Simulation summary

Q: What does r2SCAN give for InMoS2 in R-3m (spin-orbit: if heavy)?
A: The ρ(300 K) for 8 nm × 8 nm wire (r2SCAN, SOC-corrected where applicable) is 57.5 μΩ·cm.

Task: estimate the r²SCAN+rVV10 result for ThHfZr2TeS11 in Pm.
Answer: calculated lowest direct bandgap 0.78 eV

Task: estimate the r²SCAN+U result for CuHg3O4 in P-4.
Answer: shear modulus 17 GPa and Young's modulus E 46 GPa

Task: estimate the DD-r²SCANH with spin-orbit coupling result for marcasite-type iron diselenide.
Answer: DD-r2SCANH minimum direct gap minus fundamental gap 0.46 eV

Task: estimate the r²SCAN+U result for mercury(II) metavanadate in Pbcn.
Answer: mass density 6.46 g/cm^3 and E_hull (compound itself excluded from the hull) 28 meV per atom

Q: What does Boltzmann equation in the hybrid HSE06, with Zn's mass set to 24.3 give for MgO8Sn3Zn in P63mc (temperature: 300, mass of: Zn, mass: 24.3)?
A: The wave-like tunneling fraction of κ_L at room temperature from the HSE06 Boltzmann transport equation with one element's atomic mass altered is 3.08 %, the HSE06-BTE ratio of four-phonon to total scattering for heat-conducting modes at room temperature, with the mass of one atomic species altered is 3.0 %, the Λ_50% of κ_L accumulation (300 K, BTE, HSE06, one element's mass changed) is 88.7 nm, the lattice thermal conductivity along the a axis at room temperature from the Boltzmann transport equation using HSE06, with the mass of one element altered is 15.80 W/m-K, the κ_L along b at room temperature (BTE, HSE06, one element's mass modified) is 15.80 W/m-K and the HSE06 phonon thermal conductivity in the c direction at room temperature from the Boltzmann transport equation with the mass of one atomic species changed is 7.97 W/m-K.

Task: estimate the r2SCAN result for the Be31O32Zn (1 1 2) surface in I-4m2.
Answer: specific surface energy 2.81 J/m2

Q: What does r2SCAN give for Co4Ge4Sr3 in I-43m?
A: The magnetic moment is 0.00 Bohr magnetons per atom.